DFT results

Compound, Symmetry, Case, Theory, Remark, Result, experiment
triclinic MoZnO₄, -, -, a fit to the RPA's screening (on r²SCAN's bands), -, inverse range of the screening 1.32 Å⁻¹, -
Nb, P4₂/mnm, -, r²SCAN, -, mean surface energy of the equilibrium shape 2.35 J/m²; share of the equilibrium shape on its main form of face 17 %; flatness of the equilibrium shape 1; elongation of the equilibrium shape 1; sphericity of the equilibrium shape 0.98; formation energy of a 5 nm particle 0.410 eV per atom, "Nb (Im-3m): mean surface energy 2.1 J/m² (high temperature, printed temperature unit doubtful)"
Mo₁₁Hf₃Y₆₈La₂O₁₄₄, P1̄, -, r²SCAN, -, calculated band gap 2.58 eV, -
Sn₄Hg₄Li₁₁SbTe₂₀, I4̄, -, r²SCAN+rVV10, -, magnetic moment 0.00 μB/atom, -
HfBa₃O₅, I4̄2m, -, r²SCAN, -, calculated least direct gap 3.02 eV, -
ReMo₃Si₈, P3₂21, -, r²SCAN, -, magnetic moment 0.00 μB/atom, -
Sn₄SbTe₂, R3̄m, -, r²SCAN, -, density 6.24 g/cm³; energy above competing phases 18 meV/atom; cohesive energy 3.01 eV/atom; states at Fermi level 0.13 per eV per atom, -
CoRh2Zn, Fm-3m, -, r²SCAN, -, density 10.39 g/cm³, -
RuCoLaSrSi₂, P4̄m2, -, r²SCAN, -, volume 22.8 Å³/atom, -
TiSiAs, P4/nmm, (001) surface, GGA-PBEsol, -, surface energy 0.98 J/m2, -
Y4Zr5W2C8, P2/m, -, r²SCAN, -, bulk modulus 139 GPa, -
(010)-oriented Ni₂Pr₂Li surface, Cmmm, -, RPBE, "on the Li side of (010), next to Li, Ni and Pr", barrier to splitting adsorbed N2 in RPBE 0.56 eV; energy of N2's fragments side by side in RPBE -1.73 eV, -
PbLa2O4, R-3m, -, r²SCAN+U, -, magnetic moment 0.00 μB/atom, -
Zr8Ge8Sb2AsTe5, P1, -, r²SCAN, -, formation energy -0.78 eV/atom, -
Y₂Te₂Se, R3̄m, -, optB86b-vdW, -, density 5.43 g/cm³; energy above competing phases 89 meV/atom, -
(101̄0)-oriented BePt₅Mg₃ surface, P6̄2m, -, r²SCAN, -, surface energy 1.52 J/m2, -